Calculated properties

Within rev-vdW-DF2, the NH2NH adsorbate on Rh(211) with an existing adlayer of 1.7 C5H4Me per nm² (supercell area of 1.78 nm²) (remark: the layer has a lower arrangement that the search missed) is found to have a shortest bond from adsorbate N to surface Rh of 2.05 Å, a N-H bond length within the adsorbate of 1.03 Å and a N-N bond length within the adsorbate of 1.43 Å.